At the HSE06 hybrid DFT level, a substitutional arsenic impurity at the selenium site (As$_{Se}$) (site 2 of 2) in ZnIn$_{2}$S$_{2}$Se$_{2}$ (space group #1) (1 out of 10) shows a substitution energy of 1.84 eV. At the HSE06 hybrid DFT level, a substitutional indium impurity at the rhodium site (In$_{Rh}$) in L10 VRh (1 out of 16) shows a substitution energy of 0.61 eV. According to DFT (PBEsol), a substitutional indium impurity at the silicon site (In$_{Si}$) (site 4 of 7) in GeSi$_{7}$C$_{7}$Sn (space group #156) (1 out of 21) has a substitution energy of 0.45 eV. At the SevenNet-0 (machine-learned potential) level, Cs substituting for K in K2HfNbO6 (space group Fm-3m) (1 in 8) shows a substitution energy of 1.06 eV. According to PET-OMAD-S (machine-learned potential), a substitutional tin impurity at the aluminum site (Sn$_{Al}$) in ZrCu$_{4}$Al (space group #216) (1 out of 4) has a substitution energy of 0.57 eV. According to HSE06 hybrid DFT, a substitutional boron impurity at the platinum site (B$_{Pt}$) (site 1 of 3) in platinous sulfide (space group #84) (1 out of 16) (remark: doubtful: it includes the strain energy of another functional's geometry) has a substitution energy of 3.41 eV. At the DFT-LDA level, K substituting for Zr in c-Zr3N4 (space group I-43d) (1 in 12) (remark: doubtful: it includes the strain energy of another functional's geometry) shows a substitution energy of 7.01 eV. At the PET-OMAD-S (machine-learned potential) level, a substitutional tin impurity at the gallium site (Sn$_{Ga}$) (10-fold site) in ScIr$_{2}$Ga$_{4}$ (space group #166) (1 out of 16) shows a substitution energy of 0.53 eV. At the r2SCAN+SOC level, a substitutional bismuth impurity at the copper site (Bi$_{Cu}$) in LaCuO$_{3}$ (space group #167) (1 out of 8) (remark: doubtful: it includes the strain energy of another functional's geometry) shows a substitution energy of 0.40 eV. At the DFT (PBEsol) level, a substitutional tungsten impurity at the lanthanum site (W$_{La}$) (site 1 of 2) in C-type lanthanum sesquioxide (1 out of 16) shows a substitution energy of 7.04 eV. At the PET-OMAD-S (machine-learned potential) level, a substitutional aluminum impurity at the silicon site (Al$_{Si}$) (next to 6 Mo, 3 Si and 1 Ti) in Ti$_{2}$Mo$_{4}$Si$_{5}$ (space group #15) (1 out of 20) shows a substitution energy of 0.65 eV. According to optB86b-vdW, a substitutional indium impurity at the gallium site (In$_{Ga}$) in Ti$_{6}$Ga$_{2}$P (space group #189) (1 out of 6) (remark: doubtful: it includes the strain energy of another functional's geometry) has a substitution energy of 1.14 eV. At the DFT (PBEsol) level, a substitutional platinum impurity at the indium site (Pt$_{In}$) in B1 indium monophosphide (1 out of 16) shows a substitution energy of -1.05 eV. According to PET-OMAD-S (machine-learned potential), a substitutional zirconium impurity at the hafnium site (Zr$_{Hf}$) in HfNiAl$_{5}$ (space group #123) (1 out of 4) has a substitution energy of -0.43 eV. According to PBEsol+D3, N substituting for O (next to 1 Cd, 2 Mg and 1 Sn) in Mg3CdSn2O8 (space group Imm2) (1 in 16) (remark: doubtful: it includes the strain energy of another functional's geometry) has a substitution energy of 4.85 eV. At the HSE06 hybrid DFT level, a substitutional calcium impurity at the tin site (Ca$_{Sn}$) in stannic sulfide (space group #141) (1 out of 8) (remark: doubtful: it includes the strain energy of another functional's geometry) shows a substitution energy of 0.19 eV. At the DFT (PBEsol) level, a substitutional gold impurity at the rhodium site (Au$_{Rh}$) in Mg$_{3}$TiRh$_{4}$ (space group #123) (1 out of 16) shows a substitution energy of -0.22 eV. At the DFT-LDA level, a substitutional phosphorus impurity at the nitrogen site (P$_{N}$) (site 3 of 3) in Ga$_{2}$NAs (space group #6) (1 out of 6) (remark: doubtful: it includes the strain energy of another functional's geometry) shows a substitution energy of -0.16 eV. At the r2SCAN+SOC level, a substitutional magnesium impurity at the silver site (Mg$_{Ag}$) in AgZn$_{7}$Ga$_{4}$ (space group #164) (1 out of 4) shows a substitution energy of -0.16 eV. At the PBEsol+SOC level, a substitutional copper impurity at the zinc site (Cu$_{Zn}$) in UNi$_{4}$Zn (space group #216) (1 out of 4) shows a substitution energy of 0.22 eV. According to rMS-RPBEl, a substitutional tungsten impurity at the molybdenum site (W$_{Mo}$) in TaMoS$_{3}$Te (space group #10) (1 out of 4) (remark: doubtful: it includes the strain energy of another functional's geometry) has a substitution energy of 0.34 eV. At the SevenNet-0 (machine-learned potential) level, Ti substituting for La in rhombohedral LaAlO3 (space group R-3c) (1 in 8) shows a substitution energy of 3.57 eV. At the BEEF-vdW level, a substitutional tin impurity at the aluminum site (Sn$_{Al}$) in LaAg$_{3}$Al (space group #107) (1 out of 5) (remark: doubtful: it includes the strain energy of another functional's geometry) shows a substitution energy of -0.17 eV. According to BEEF-vdW, a substitutional zirconium impurity at the platinum site (Zr$_{Pt}$) in MnP-type platinum monosilicide (1 out of 16) has a substitution energy of 0.61 eV. At the DFT-LDA level, a substitutional bismuth impurity at the arsenic site (Bi$_{As}$) (site 3 of 5) in ordered In$_{0.5}$Ga$_{0.5}$P$_{0.375}$As$_{0.625}$ (space group #6) (1 out of 10) (remark: doubtful: it includes the strain energy of another functional's geometry) shows a substitution energy of 0.99 eV. At the r2SCAN meta-GGA level, a substitutional aluminum impurity at the cadmium site (Al$_{Cd}$) in cadmium diphosphide (space group #33) (1 out of 8) shows a substitution energy of 0.50 eV. According to r2SCAN+SOC, a substitutional platinum impurity at the rhodium site (Pt$_{Rh}$) in Nb$_{5}$Ir$_{4}$Rh (space group #123) (1 out of 4) (remark: doubtful: it includes the strain energy of another functional's geometry) has a substitution energy of -0.64 eV. At the OFR2 level, a substitutional nitrogen impurity at the oxygen site (N$_{O}$) in ScGeO (space group #129) (1 out of 8) (remark: doubtful: it includes the strain energy of another functional's geometry) shows a substitution energy of 3.51 eV. According to DFT-LDA, Ga substituting for Al (site 3 of 4) in NbMoCoAl9 (space group P312) (1 in 27) (remark: doubtful: it includes the strain energy of another functional's geometry) has a substitution energy of 0.26 eV. According to OFR2, a substitutional arsenic impurity at the selenium site (As$_{Se}$) in Nb$_{2}$Pt$_{3}$S$_{8}$Se$_{2}$ (space group #164) (1 out of 6) (remark: doubtful: it includes the strain energy of another functional's geometry) has a substitution energy of 0.70 eV. At the DFT (PBEsol) level, a substitutional silicon impurity at the aluminum site (Si$_{Al}$) in AgAlSnSe$_{4}$ (space group #74) (1 out of 4) shows a substitution energy of 1.63 eV. At the DFT (PBEsol) level, Ti substituting for Mo in SrMo6Se8 (space group R-3) (1 in 12) shows a substitution energy of -0.93 eV.